Simulation summary

## SnPb2SiGe4 in Amm2
DFT-LDA results
remark: doubtful: the average over energy may be far from the value at the Fermi level itself, and can even change the other way
DOS within ~0.2 eV of EF: 0.060 states/eV per atom

## Ta2Nb2VN5 in Imm2, No. 44, P = 4 GPa
GGA-PBEsol results
DOS within ~0.2 eV of EF: 0.429 states/eV per atom

## SnSbCl in P3m1
GGA-PBE results
remark: doubtful
DOS within ~0.2 eV of EF: 0.189 states/eV per atom

## alpha-Pt2Si, +3.6% [100] uniaxial strain
r2SCAN meta-GGA results
DOS within ~0.2 eV of EF: 0.260 states/eV per atom
average Fermi velocity: 10.18 10⁵ m/s
ΔE vs. the undeformed cell: 9.607 meV per atom
uniaxial stress (tension positive): 5.771 GPa

## TaNbN2 in Pmm2, No. 25, P = 5 GPa
GGA-PBE results
DOS within ~0.2 eV of EF: 0.065 states/eV per atom

## TiAl3 in Pmm2
r2SCAN meta-GGA results
DOS within ~0.2 eV of EF: 0.612 states/eV per atom
average Fermi velocity: 4.840 10⁵ m/s
structural energy difference relative to the C2/m form: -100.0 meV per atom

## HfTaMoSi6 in P2, No. 3
PBE+rVV10L results
DOS within ~0.2 eV of EF: 0.286 states/eV per atom

## YGaN2 in P4/mmm
DFT-LDA results
remark: doubtful
DOS within ~0.2 eV of EF: 0.149 states/eV per atom

## Zr2CSn MAX phase in P63/mmc
SCAN results
DOS within ~0.2 eV of EF: 0.372 states/eV per atom

## PdCo2Pt3Ni2 in P4mm
GGA-PBEsol results
DOS within ~0.2 eV of EF: 1.264 states/eV per atom
spin polarization ratio near the Fermi energy: -60.83 %
largest local magnetic moment (spin contribution): 1.912 μB

## Sr2NbTiO6 in P4/mmm, No. 123, P = 4 GPa
GGA-PBEsol results
DOS within ~0.2 eV of EF: 0.186 states/eV per atom

## CeRu2Si2 in I4/mmm, No. 139
PBE+SOC results
DOS within ~0.2 eV of EF: 1.200 states/eV per atom
largest local magnetic moment (spin contribution): 0.215 μB

## WC-type TaC
DFT-LDA results
DOS within ~0.2 eV of EF: 0.805 states/eV per atom
average Fermi velocity: 3.774 10⁵ m/s

## WV3Si2Ge2 in Pm, +1.5% shear strain between [010] and [100]
optB88-vdW results
DOS within ~0.2 eV of EF: 0.656 states/eV per atom
ΔE vs. the undeformed cell: -0.015 meV per atom
shearing stress: 0.006 GPa

## PbPdCo2O4 in P2/m
RPBE results
remark: doubtful
DOS within ~0.2 eV of EF: 0.277 states/eV per atom

## V3Mn3Sn2 in Pm, No. 6
DFT-LDA results
DOS within ~0.2 eV of EF: 1.000 states/eV per atom
spin polarization ratio near the Fermi energy: 5.69 %
largest local magnetic moment (spin contribution): 1.331 μB